DFT results

compound & space group & case & theory & remark & result \\
\hline
wurtzite AlN co-doped with Zn (25% of cation sites) and Ta (12.5% of cation sites) & - & 0 GPa, Al30Zn12Ta6N48 quasirandom supercell, single configuration & r2SCAN+rVV10 & - & theoretical density 5.193 g/cm^3; effective polar phonon frequency for E ⊥ c 589 cm-1; effective frequency of polar phonons polarised along c 521 cm-1 \\
the reaction SiF3* → SiF2* + F* on Si-terminated MnP-type RhSi(011) (axes b < a < c) & - & - & optB88-vdW//rev-vdW-DF2 & the same calculation in rev-vdW-DF2 missed its lab check & activation energy (E_a) relative to the adsorbed reactant state 0.16 eV \\
OSG network (SiCOH) of composition Si32C16O48H32 whose bridging units are 25% CH2 & - & one H2O molecule, lowest-energy solute site in one amorphous cell, centred 2.26 Å from the nearest atom of the solute-free host, minimum solute–host separation r(H–O) = 1.95 Å & PBE0-D3(BJ) on r2SCAN+rVV10 geometries & not checked against measurements; the glass is a bond-switching model & dissolution energy (referenced to the free gas, negative if favorable) -0.55 eV \\
one hydrogen atom introduced into the amorphous Ti35Si22N43 structure & - & in one cell, at the highest saddle of the easiest endless path, with nearby atoms N 1.41, Ti 1.82, Ti 2.19 Å away, without zero-point energy & r²SCAN & not checked against measurements; for H in metallic glasses such barriers are mostly above the measured ones; a learned potential made the glass & activation energy Q_p for permeation from gaseous H2 on a per-atom basis 1.13 eV; activation energy for diffusion 1.71 eV \\
Si-terminated TiSi(210) slab with SiH2I adsorbed (bulk axes b < c < a) & - & - & rev-vdW-DF2 & some starts fell apart, so it may be short-lived & Bader net charge Q_ads -0.62 e; adsorption-induced work function change at a coverage of one adsorbate per 0.97 nm² 0.21 eV; ω_max of the adsorbate (harmonic) 2083 cm-1 \\
gas-phase reaction HfCp2Cl2 + Si(OH)(NH2)3 → Hf(OSi(NH2)3)CpCl2 + CpH & - & second reactant: a molecular model of a silanol on nitride; surface modeled: silicon nitride & PW6B95-D3(BJ)//ωB97X-D3(BJ) & not checked against measurements; another of the model's groups binds in the highest saddle, which may lie too low & ΔH‡(298 K) relative to separated reactants on the singlet surface 26.5 kJ mol⁻¹ \\
an isolated pair of neutral Br and W atoms & - & lowest electronic state found, relative to the separate atoms & scalar-relativistic ωB97M-V & not checked against measurements; lacks spin-orbit coupling, which matters here & pair potential V(r) at r = 1.8 Å 2.749 eV; pair potential V(r) at r = 2 Å -1.415 eV; pair potential V(r) at r = 2.2 Å -3.198 eV \\
Ta & Im-3m & F trapped at a vacancy, F next to 5 Ta & r²SCAN & - & net Bader charge of fluorine -0.84 e; Bader atomic volume of fluorine 9.7 Å³ \\
InGaZnO4 & P2/m & Sn on Ga's site next to a vacancy of Ga, Ga and Zn ordered in rows, charge -1, spin 1/2, about C1 symmetry, nucleus: O with 2 Ga at 1.88 to 2.21 Å and 2 Zn at 1.98 to 1.99 Å, 2.55 Å from the atom with the most spin & HSE & this charge is never the stable one; the sign means little, as η is near 1 & e²qQ/h for ¹⁷O -3.20 MHz; electric field gradient asymmetry parameter 0.92 \\
the reaction CH3CH2CHC* → CH3CHCHC* + H* on Ru(10-11) & - & - & rev-vdW-DF2 & this method missed its lab check & activation energy (E_a) relative to the adsorbed reactant state 0.22 eV \\
pseudomorphic Ta on a WS2 monolayer & - & - & r2SCAN+rVV10 & this method missed its lab check on wetting & incremental formation energy per atom of layer 1 vs. unstrained bulk metal (negative values indicate wetting) 2.28 eV; differential formation energy per atom of monolayer 2 (reference: unstrained bulk metal) -0.03 eV; differential formation energy per atom of monolayer 3 (reference: unstrained bulk metal) 0.15 eV; formation energy of the first monolayer per unit area, from the bulk metal and the bare substrate 4.19 J m⁻²; first-layer binding energy per atom with respect to isolated gas-phase atoms (positive if bound) 6.03 eV \\
face-centered cubic elemental rhodium & - & substitutional Ru (Ru_Rh) & RPBE & the same calculation in PBEsol missed its lab check & defect relaxation volume -0.4 Å³; dE_f/dε for biaxial strain in the (111) plane, tension positive 8 meV/%; dE_f/dε (uniaxial stress ∥ [100], tensile ε > 0) 2 meV/% \\
gaseous SeO2Cl2 & - & name: dichlorodioxoselenium & ωB97M-V//ωB97X-D3(BJ) & - & energy of the optimised cation relative to the vertically ionised molecule -0.64 eV; ΔE_relax (anion, neutral geometry → anion geometry) -1.53 eV \\
CH3N(CH)CH3 on δ-Ni2Si(100), Ni-terminated, in the b < a < c axis setting & - & - & r2SCAN+rVV10//rev-vdW-DF2 & the same calculation in rev-vdW-DF2 missed its lab check & energy of formation from CH4(g), NH3(g) and H2(g) 2.94 eV \\
Ga-O bond-breaking step in the aqueous H3PO4 etching of In, Ga, Zn or Sn oxide (e.g. IGZO or ITO, modeled by the Ga(OH)2(H2O)-OSn(OH)3 cluster) & - & 3 extra explicit H2O, [etchant] = 1 M, incoming ligand coordinates to the metal first & ωB97M-V/C-PCM//B3LYP-D4 & this method missed its lab check; the change with temperature is unreliable; rough, as its top isn't a saddle; the metal has fewer neighbors than in many solids, so may react far more easily than its film; the metal may hold too few waters; ωB97M-V's barriers on metals are below measured ones; forms with a further bridge, which can be much lower, were left out & log10 of the per-bond transition state theory rate in s⁻¹ at 80 °C in 1 M etchant 8.3; log10 of the per-bond transition state theory rate in s⁻¹ at 160 °C in 1 M etchant 9.2 \\
Si_2O≡Si dangling bond near the Si(001)/HfO2 interface & - & 0.6 Å into the Si from interface 2, the lower (001) face of Si against HfO2, total charge 0, reaction: Si-H → H in one of that atom's back bonds & r²SCAN & one path at one site in one model; only H's modes are counted; the same calculation in HSE06 missed its lab check & ZPE correction to the forward barrier (H) -0.061 eV; zero-point energy contribution to the forward reaction barrier for deuterium -0.043 eV; zero-point energy correction to the reverse barrier for hydrogen -0.041 eV; ZPE correction to the reverse activation energy (D) -0.029 eV; reaction ZPE change, products minus reactants, with ¹H -0.020 eV; ZPE correction to the reaction energy (D) -0.014 eV \\
HCl/m-ZrO2(-111), hydroxylated (terminal OH: 2.3 nm⁻², bridging OH: 2.3 nm⁻², H2O: 2.3 nm⁻²) & - & coverage 0.75 per nm², reacted: split into Cl (on Zr) and H (on O), 1 Cl-H bond opened & HSE06-D3//r2SCAN+rVV10 & not checked against measurements; other products may be lower & adsorption energy with surface reaction, referenced to the gas-phase molecule (exothermic negative) -1.81 eV \\
S/Mo(110) with 14.3 S atoms nm⁻² adsorbed on the originally clean surface & - & cell area 0.84 nm² & r2SCAN+rVV10 & a rebuilt layer, which a real surface needn't reach; this method missed its lab check on level shifts & φ 5.49 eV; change in surface work function compared with the surface before modification 0.83 eV \\
the gas-phase ion-pair formation e⁻ + MoCp2Br2 → MoCpBr2⁺ + Cp⁻ + e⁻ & - & - & B2GP-PLYP-D3(BJ)//ωB97X-D3(BJ) & not checked against measurements & 0 K thermochemical threshold energy 8.44 eV \\
the gas-phase dissociative electron attachment e⁻ + SnCl2(NH2)2 → SnCl2(NH2)⁻ + NH2 & - & - & r2SCAN-D4//ωB97X-D3(BJ) & not checked against measurements & 0 K thermochemical threshold energy -0.50 eV \\
bare bixbyite In2O3(111) & - & etch step CH3Cl(g) → CH3 (on 1 O) + Cl (on 2 In) (CH3Cl breaking its C-Cl bond), 1.78 nm² cell & r2SCAN+rVV10 & not checked against measurements & activation energy from the adsorbed state 1.55 eV; TS energy relative to isolated reactants 0.72 eV; ΔE‡_rev 2.70 eV \\
Ga9Pt2Y3 & Immm, #71 & r2SCAN-optimized geometry with lattice parameters a < b < c & PBEsol + Boltzmann transport with a constant mean free path & not checked against measurements & three-axis-averaged transverse orbital Δρ/ρ(0) at Bℓ = 100 T nm (ℓ the mean free path) 2.2 %; three-axis-averaged transverse orbital Δρ/ρ(0) at Bℓ = 1000 T nm (ℓ the mean free path) 53 %; three-axis-averaged longitudinal orbital magnetoresistance at Bλ = 100 T·nm 0.96 %; three-axis-averaged longitudinal orbital magnetoresistance at Bλ = 1000 T·nm 18 % \\
W(110) with Si in a quarter of its top layer & - & - & GGA-PBEsol & the added element's arrangement is assumed & work function 4.79 eV \\
CuAu-ordered AlAs2Ga & - & Ru-on-Ga substitution (Ru_Ga), ordered phase of the alloy & r²SCAN & the spin is unsure & unpaired electron count at charge +1 0.0; unpaired electron count at charge 0 1; unpaired electron count at charge -1 2; unpaired electron count at charge -2 3; Ru site-projected magnetic moment inside the PAW augmentation sphere, defect charge 0 0.58 Bohr magnetons; Ru site-projected magnetic moment inside the PAW augmentation sphere, defect charge -1 1.17 Bohr magnetons \\
NH2OH + Si(OH)2(OSiH3)2 → Si(OH)2(ONH2)(OSiH3) + SiH3(OH) (in water) & - & purely implicit solvation in pure water, undissociated molecules at 1 M & DLPNO-CCSD(T)/CBS//B3LYP-D4 plus ωB97M-V/SMD solvation & checked against only a few measurements & free energy of reaction ΔG_r (T = 25 °C) 20.8 kJ mol⁻¹ \\
one iridium atom on an unsupported 1H-MoS2 monolayer with two neighbouring columns of sulfur removed & - & - & RPBE on r2SCAN+rVV10 geometries & not checked against measurements; assumes that the spin changes freely; leaving the opening costs more & energy barrier for passing through the monolayer from its lowest-energy site 0.87 eV \\
gaseous SnHCl⁻ & - & doublet, anion of: chlorohydridotin & ωB97X-D3(BJ) & - & Sn Hirshfeld charge -0.35 e; H Hirshfeld charge -0.20 e; Cl Hirshfeld charge -0.45 e; unpaired spin population on tin from Hirshfeld analysis 0.92; unpaired spin population on hydrogen from Hirshfeld analysis 0.03; unpaired spin population on chlorine from Hirshfeld analysis 0.05 \\
α-quartz silicon(IV) oxide & P3_221, #154 & C-on-Si substitution complexed with interstitial Cu (C_Si–Cu_i), charge 0, spin 1/2, about C2 symmetry, nucleus: Si with 4 O at 1.58 to 1.63 Å, 3.09 Å from the atom with the most spin, mean of 2 alike & r2SCAN on HSE06 geometries & - & ∫(ρ↑ − ρ↓) dV over the atom's Voronoi cell 0.003 electrons \\
the gas-phase reaction Bi(NMe2)3 + HF → BiF(NMe2)2 + HNMe2 & - & - & ωB97M-V//PBE0-D3(BJ) & not checked against measurements; the reactants first form a complex; the barrier from the reactants' complex may be much higher & Δ‡H (one step, 298 K, from separated reactants) -62.8 kJ mol⁻¹; one-step Gibbs free energy barrier at 298 K and 1 bar relative to the separated reactants -20 kJ mol⁻¹; one-step Gibbs free energy barrier at 500 K and 1 bar relative to the separated reactants 10 kJ mol⁻¹; one-step Gibbs free energy barrier at 700 K and 1 bar relative to the separated reactants 40 kJ mol⁻¹ \\
bare AlN(10-10) & - & Si atom (bonded to 4 F) of intact adsorbed SiF4, coverage 1.08 per nm² & HSE06 ΔSCF on r2SCAN+rVV10 geometries & its lab check passed, but had no case like this; at best metastable, as a reacted form is lower; less sure, as electrons probably drifted into a level that the hole pulls down & Si 2p3/2 BE (vs. E_vac of the adsorbate-free surface, one-point calibration to experiment) 111.86 eV \\
La-doped wurtzite Al0.75Sc0.25N with La on 8.33% of cation sites & - & (0001)-oriented film at +3% biaxial strain, single Al32Sc12La4N48 special quasirandom structure, lowest unconstrained polarization-switching path found for 48 formula units & HSE06 on r2SCAN+rVV10 geometries & not checked against measurements & ferroelectric switching barrier 45.5 meV per formula unit \\
gaseous SiF3(OiPr) & - & name: trifluoro(isopropoxy)silane & ωB97X-D3(BJ) & - & Si Hirshfeld charge 0.63 e; Hirshfeld (stockholder) charge of each F atom -0.18 e; net Hirshfeld charge on the OiPr ligand -0.07 e \\